First-principles data

When 2H-MoSe2 (space group P63/mmc) is calculated with r2SCAN+D4, the computed band gap is 1.23 eV. When it is measured, the band gap is 1.1 eV (2H, indirect). We ran linear response in PBEsol on CaC2-type YC2 and found that its electron-phonon coupling λ is 0.54. We ran PBEsol on full-Heusler InMnCu2 and found that its mean spin polarisation of a current that phonons alone scatter is 72 %, its largest spin polarisation along any direction of a current that phonons alone scatter is 72 %, its size of the mean spin polarisation of a current that phonons alone scatter is 72 % and its phonon-limited resistivity at 300 K along the best direction is 9.02 μΩ cm. We ran r2SCAN+rVV10 on Pd8Ca2B2H (space group Cmmm, orthorhombic) and found that its volume is 14.9 Å³ per atom. When the tantalum hydride TaH (space group I-4m2, tetragonal) is calculated with r2SCAN, the magnetic moment is 0.00 μB per atom. We ran PBEsol on Li2IrN (space group Immm) and found that its logarithmic mean energy of the phonons that couple is 15.2 meV and its product of λ and the phonons' mean square energy is 495 meV². When ThSbTe (space group P4/nmm, tetragonal) is calculated with PBEsol, the mean linear thermal expansion at 300 K in the full quasi-harmonic approximation by PBEsol is 10.8 10⁻⁶/K, the share of the other modes' expansion at 300 K that stiffening modes cancel, by PBEsol is 0.0 % and the mismatch with 8 × 10⁻⁶/K of the mean linear thermal expansion from 300 to 1000 K by PBEsol is 2.4 10⁻⁶/K. When intermetallic Ca3Pd (space group Cmcm, orthorhombic) (wavelength: 633, thickness: 10) is calculated with PBEsol, for the best-conducting or the mean polarisation, the energy of the lowest plasmon for the best-conducting or the mean polarisation is 9.19 eV. When intermetallic TiRhPt2 (space group P4/mmm, tetragonal) is calculated with r2SCAN, the formation energy is -0.90 eV per atom. When LiCu2P2 (space group I4/mmm) is calculated with r2SCAN, the density is 4.61 g/cm³, the energy above competing phases is -20 meV/atom, the cohesive energy is 3.61 eV/atom and the states at Fermi level is 0.18 per eV per atom. We ran r2SCAN on RuSbAs (space group P21/c) and found that its density is 8.62 g/cm³, its energy above competing phases is 20 meV/atom and its cohesive energy is 4.25 eV/atom. When RuSbAs (loellingite, Pnnm) is measured, the density is 8.45 g/cm³ (298 K). When Sc6RuSb2 (space group P-62m) is calculated with PBE, the computed band gap is 0.00 eV.